Calculated properties

[LDA] ordered AlTe0.5Se0.375S0.125, 2D sheet: mean electron effective mass = 0.40 m_e
[optB88-vdW] BiSbTe3 [P2/m], sheet, 2 layers: mean electron effective mass = 0.09 m_e
[PBE] ordered CdS0.25Se0.25Te0.5 [Pmm2, no. 25]: mean electron effective mass = 0.05 m_e
[LDA] WSSe [P-3m1, no. 164], 2D sheet, 1-layer: mean electron effective mass = 0.28 m_e
[LDA] Bi3SbTe6 [Cm], sheet, 2 layers: mean electron effective mass = 0.08 m_e
[PBEsol] YScGeSiO7 [P1, no. 1]: mean electron effective mass = 0.52 m_e
[LDA] ZrNCl (zirconium nitride chloride) [R-3m, no. 166]: mean electron effective mass = 0.87 m_e
[rev-vdW-DF2] ordered GeS0.5Se0.5 [Pmc2_1, no. 26], 2D sheet, 2 layers thick (remark: doubtful): mean electron effective mass = 1.69 m_e
[PBE] Cd2HfO4 [Pbam]: mean electron effective mass = 0.23 m_e
[PBEsol] InGaBP3 [P3m1, no. 156] (remark: doubtful: the gap is so narrow that the bands may be inverted): mean electron effective mass = 0.14 m_e
[PBEsol] Mg2ZnCd3O6 [Cm, no. 8]: mean electron effective mass = 0.16 m_e
[r2SCAN+rVV10] BiSbSTe2 [R3m, no. 160]: mean electron effective mass = 0.24 m_e
[PBEsol] ordered Sn0.4Ge0.6Se0.4Te0.4S0.2 [Cm, no. 8] (remark: doubtful: the gap is so narrow that the bands may be inverted): mean electron effective mass = 0.23 m_e
[PBE] B6P5N [P31m, no. 157]: mean electron effective mass = 0.34 m_e
[PBE] ordered Na0.5Li0.5Ta0.5Nb0.5O3 [R3, no. 146]: mean electron effective mass = 1.21 m_e
[LDA] BN [Fmm2], sheet, 1 layer: mean electron effective mass = 0.93 m_e
[PBE+D4] InGaTe2 [P63mc], sheet, 2 layers: mean electron effective mass = 0.28 m_e
[r2SCAN] Si2GeO6 [C222]: mean electron effective mass = 0.54 m_e
[PBE] ordered Ga0.2Al0.8N [C2/m, no. 12]: mean electron effective mass = 0.40 m_e
[PBE+D3(BJ)] SnPtS2Se2 [C2/m, no. 12], 2D sheet, 1-layer: mean electron effective mass = 0.52 m_e
[optB88-vdW] ordered ZnSe0.25S0.5Te0.25 [Amm2, no. 38]: mean electron effective mass = 0.11 m_e
[mBJ] ordered In0.5Ga0.5PN2O [P1, no. 1]: mean electron effective mass = 0.47 m_e
[PBEsol] B8P3N5 [Cm, no. 8] (remark: doubtful): mean electron effective mass = 0.41 m_e
[PBEsol] ordered Sc0.75Al0.125In0.125N [P2, no. 3] (remark: doubtful): mean electron effective mass = 0.33 m_e
[PBEsol] ordered Ge0.5Sn0.25Si0.25O2 [Pm, no. 6]: mean electron effective mass = 0.26 m_e
[PBE] ordered Sc0.5In0.5N [Pmmn, no. 59]: mean electron effective mass = 0.24 m_e
[PBEsol] Ga6AsN5 [P31m, no. 157]: mean electron effective mass = 0.13 m_e
[PBEsol] ordered Ga0.4Al0.6As [Cm, no. 8] (remark: doubtful: it relaxed to a cell whose proportions differ from the given one's by over 8%): mean electron effective mass = 0.07 m_e
[PBE] ordered YTa0.5Nb0.5O4 [C2, no. 5] (remark: doubtful): mean electron effective mass = 3.27 m_e
[PBEsol] alpha-MoO3 [Pnma], sheet, 2 layers: mean electron effective mass = 0.59 m_e
[GLLB-SC] ordered In0.5Ga0.5Se0.5Te0.5 [Cm, no. 8], 2D sheet, 2 layers thick: mean electron effective mass = 0.20 m_e
[r2SCAN+D3(BJ)] Cu2SO4 (copper(I) sulfate) [Fddd, no. 70]: mean electron effective mass = 0.82 m_e